Simulation summary

| compound | method | remark | result |
|---|---|---|---|
| Al(CH3)3Cl_ads + RuCl(CO)3_ads → Ru(CH3)Cl(CO)3_ads + Al(CH3)2Cl_ads over Ru(0001) | harmonic transition-state theory on r2SCAN+rVV10//rev-vdW-DF2 | the same calculation in rev-vdW-DF2 missed its lab check on barriers; a bond is so stretched that an adsorbate may be little more than its pieces; close to its periodic image, so may depend on the cell's size; the barrier may be far too high, as the path may not begin at the reactant's lowest pose; the path may not begin at the reactant's pose; only an estimate, as no saddle converged | log10 of the forward rate constant in s⁻¹ (200 °C, per site at unit coverages) -13.4; log10 of the forward rate constant in s⁻¹ (300 °C, per site at unit coverages) -8.5; log10 of the forward rate constant in s⁻¹ (400 °C, per site at unit coverages) -5.0 |
| breakdown of SiH2N(CH3)2 already adsorbed on molybdenum (110) into N(CH3)2* and SiH2* | harmonic transition-state theory on optB88-vdW//rev-vdW-DF2 | the same calculation in rev-vdW-DF2 missed its lab check on barriers | log10 of the forward rate constant in s⁻¹ (200 °C) 9.0; log10 of the forward rate constant in s⁻¹ (300 °C) 9.8; log10 of the forward rate constant in s⁻¹ (400 °C) 10.3; log10 of the backward rate constant in s⁻¹ (300 °C, per site at unit coverages) 6.0 |